Computed values

crystal, method, spin moment of Pt [μB]
fcc Pt, HSE06, 0.57